Ru [P63/mmc], solute Mn on the (0001) surface, unreconstructed, with the B step (close-packed, with a triangular microfacet), on the vicinal (01-19) surface with terraces 10.5 Å wide on average, between A and B steps in turn, one Mn per 8.1 Å of step, with Mn in place of a top-layer Ru atom at the step's foot by DFT-PBEsol => vertical distance above the unrelaxed step edge -2.13 Å, lateral distance from the unrelaxed step edge (positive towards the lower terrace) 0.78 Å, shortest Mn-Ru interatomic distance 2.51 Å